Computed values

* tetragonal PbHfO₃ (No. 99): r²SCAN ρ 10.08 g/cm^3, cohesive energy Ec 6.29 eV/atom
* monoclinic Sr₃Nb₆Si₄O₂₆ (No. 8): r²SCAN average volume per atom 13.8 A^3/atom
* orthorhombic Ba2SiO4 (Pnma): r²SCAN ρ 5.44 g/cm^3, energy relative to competing phases -76 meV/atom, cohesive energy Ec 6.14 eV/atom; vs observed: density = 5.4 g/cm³
* triclinic Rb₂PbO₂ (No. 2): r2SCAN+rVV10 effective mass of electrons 0.81 mₑ
* monoclinic KSbAs (No. 12): HSE computed direct gap Eg^dir 1.21 eV
* rhombohedral ZnSnSe₂ (No. 160): r2SCAN, of the electrons alone, at long wavelengths birefringence 0.173, refractive index n 3.001
* trigonal Ti₇C (No. 156): GGA-PBEsol smallest principal value of the phonon-limited resistivity tensor at 300 K 52.29 uOhm cm, resistivity anisotropy ρ_max/ρ_min 6.68, phonon-limited electrical resistivity at 77 K from the Ziman formula 11.36 uOhm cm, temperature coefficient of the phonon-limited resistivity at 300 K 0.37 % per K, Drude transport lifetime τtr at T = 300 K 6.8 fs, Drude plasma frequency ωp from PBEsol 3.13 eV
* RbNaBr6 (P2/m): r²SCAN magnetization M 0.00 Bohr magnetons per atom